Simulation summary

glassy InGaZnO4, In atom (neighbours O at 2.01, 2.07, 2.12, 2.18 and 2.44 Å; nearest metal Zn at 3.00 Å; 4.78 Å from the defect) at an O vacancy (charge +1; the missing O was bonded to 2 In and 1 Zn; nearest metals In at 1.9 Å, In at 2.2 Å, Zn at 2.5 Å, Ga at 3.4 Å and Ga at 3.6 Å) by LAK on r2SCAN geometries (remark: not checked against measurements; a learned potential made the glass; the isotropic part lacks core polarization; this form is never the stable one in HSE06) -> isotropic ¹¹⁵In hyperfine coupling 29.5 MHz, principal ¹¹⁵In hyperfine value (smallest in size) 28.8 MHz, principal ¹¹⁵In hyperfine value (middle in size) 29.4 MHz, principal ¹¹⁵In hyperfine value (largest in size) 30.1 MHz